Calculated properties

Compound	Symmetry	System	Method	Remark	Surface energy [J m-2]
trigonal MgZnSe2(11-20) slab	P3m1	8.3-Å-thick slab	revPBE+D3	doubtful: it includes the strain energy of another functional's geometry	0.59